* Ca2Pd2Au (Immm, no. 71): r²SCAN calculated density 7.55 g/cc, energy relative to competing phases 8 meV/atom, cohesive energy per atom 3.92 eV atom⁻¹, density of states at the Fermi level 0.30 per eV per atom
* SrAg2In (Pmma, no. 51): r²SCAN calculated density 6.93 g/cc, energy relative to competing phases 34 meV/atom, cohesive energy per atom 2.81 eV atom⁻¹, density of states at the Fermi level 0.43 per eV per atom
* In6WO12 (R-3, no. 148): r²SCAN calculated density 7.55 g/cc, energy relative to competing phases 7 meV/atom, cohesive energy per atom 4.91 eV atom⁻¹
* LuPd2Au (I-4m2, no. 119): r²SCAN calculated density 14.00 g/cc, energy relative to competing phases 46 meV/atom, cohesive energy per atom 4.86 eV atom⁻¹, density of states at the Fermi level 0.28 per eV per atom